[RPBE//rev-vdW-DF2] MoO2F2(ads) on B-precovered Mo(110) with an B areal density of 23.2 × 10^14 cm⁻², simulation cell of 1.12 nm² in the surface plane (remark: the same calculation in rev-vdW-DF2 missed its lab check on clean surfaces): surface binding energy of the adsorbate, Eb (negative if bound) = -0.70 eV
[r²SCAN on r²SCAN+rVV10 geometries] bare, distorted (100) surface of cubic TaN, surface Ta atom (bonded to 5 N, and to N of the adsorbate; 0.5 Å below the adsorbate-free surface's top heavy atom; one of 2 alike) beside intact adsorbed Sn(NMe2)4, surface concentration Γ = 0.65 nm⁻² (remark: the thin slab distorts; the surface is metastable, as it has a lower form; at best metastable, as a reacted form is lower): Bader effective charge of tantalum in the ground state = 1.81 e, Bader charge on Ta in the core-hole state, including the charge of the hole = 1.30 e, highest minus lowest initial-state Ta 4f7/2 core-level shift (CLS) among like atoms = 0.08 eV
[r²SCAN+rVV10] hydroxyl-terminated MgO(111) (bridging OH, 13.1 nm⁻²), band of the skeletal bend at N bonded to two C and Hf (mixed with the antisymmetric Hf-N stretch of N bonded to two C and Hf; rock of CH3 bonded to N; one mode per cell) at the reacting site after the step O-H* + Hf(NMe2)4 → O-Hf(NMe2)3* + HNMe2, lateral cell size 0.9 nm² (remark: such values missed their lab check in r2SCAN+rVV10; the product may have lower forms): ω_harm = 509 1/cm, harmonic freq. (deuterated, H → D) = 437 1/cm
[PBE0-D3(BJ)//ωB97X-D3(BJ)] the gas-phase ion-pair formation e⁻ + LaCl2(NMe2) → LaCl2⁻ + NMe2⁺ (rearranged) + e⁻ (remark: not checked against measurements): thermochemical threshold at 0 K = 8.37 eV
[optB88-vdW//rev-vdW-DF2] H2 adsorbed on Ru(0001) already carrying 5.9 CO adsorbates per square nanometre, simulation cell of 1.02 nm² in the surface plane (remark: the same calculation in rev-vdW-DF2 missed its lab check on clean surfaces; it may split as it lands): change in E_ads with respect to the pristine surface (positive = less strongly bound) = 0.07 eV
[r²SCAN+rVV10//rev-vdW-DF2] H atom transfer from adsorbed HCO to the Si-terminated Mo5Si3(110) surface, leaving CO* (remark: not checked against measurements): energy change of the surface reaction, each species adsorbed on its own = -0.65 eV
[r²SCAN on HSE06 geometries] GaN (gallium nitride), Li-H pair (Li_Ga–H_i), charge 0, spin 1/2, about Cs symmetry, nucleus: N with 3 Ga at 1.94 to 1.98 Å and 1 Li at 2.12 Å, with the most spin: ¹⁴N NQCC = 3.02 MHz, N↑ − N↓ in the atom's Voronoi cell = 0.613 electrons
[DD-r²SCAN] o-HfO2 [Pca21], N-N pair (N_O–N_O), most stable configuration of each charge state (remark: the spin is unsure; a doubtful electronic state; not checked against measurements): lowest principal value of the elastic dipole tensor for q = +2, EF = E_VBM (positive = expansive) = 4.4 eV, intermediate principal value of the elastic dipole tensor (positive = expansive) for charge state +2, Fermi level at the VBM = 8.8 eV, maximum eigenvalue of the elastic dipole tensor Pij for q = +2 and EF = E_VBM (positive = expansive) = 17.5 eV
[HSE] interstitial H near the interface of pseudomorphic Al0.25Ga0.75As on GaAs(001), 5.7 Å into the GaAs from interface 1, bonded to 1 As + 1 Ga at charge +1, bonded to 1 Ga at charge -1 (remark: one site in one model; its depth differs with its charge; this method missed its lab check; includes rebonding): mass-weighted structural difference between the equilibrium geometries in charge states +1 and -1 = 10.7 amu^½ Å
[r²SCAN] molybdenite (MoS2) [P63/mmc], F-O pair (F_S–O_S), 2H polytype, at the measured lattice, charge 0, Cs symmetry, local vibrational mode: the highest of 4: KE(defect O)/KE(mode) = 0.77, KE(defect F)/KE(mode) = 0.10, fraction of the mode's kinetic energy on a Mo atom 2.02 Å from the defect's O atom = 0.04, fraction of the mode's kinetic energy on a Mo atom 2.04 Å from the defect's O atom = 0.03, fraction of the mode's kinetic energy on a Mo atom 2.05 Å from the defect's O atom = 0.03, vibration angle of the defect's O atom with respect to the c-axis = 4 degrees
[r²SCAN] amorphous In-Ga-Zn oxide (In:Ga:Zn = 2:3:1), In atom (bonded to 5 O; to 6 O without the defect; 2.53 Å from the defect) at an O vacancy (charge +2; the missing O was bonded to 2 In and 2 Ga; nearest metals Ga at 2.2 Å, In at 2.4 Å, In at 2.5 Å, Ga at 3.0 Å and Ga at 3.3 Å) (remark: such values missed their lab check, which had only other elements; a learned potential made the glass): ¹¹⁵In nuclear quadrupole coupling constant (C_Q) = 315 MHz, ηQ = 0.26
[LAK on r²SCAN geometries] amorphous phase of In-Ga-Zn-O with 10:1:1 cation stoichiometry, In atom (bonded to 6 O; 3.74 Å from the defect) at an O vacancy holding one H (charge -1; as H on metal; the missing O was bonded to 4 In; nearest metals In at 1.7 Å, In at 1.9 Å, In at 2.6 Å, In at 2.6 Å and In at 4.0 Å) (remark: such values missed their lab check, which had only other elements; a learned potential made the glass; it may ionize in a larger cell; metals trap two of the electrons, and in HSE06 such forms are almost never as stable as charge +1): ¹¹⁵In nuclear quadrupole coupling constant (C_Q) = 161 MHz